Cr substituting for Sc in delafossite ScCuO2 [R-3m] (1 in 7) was studied in r2SCAN+rVV10, where its net spin magnetisation per cell equals 3 μB and its maximum spin magnetic moment on a single atom equals 2.592 μB.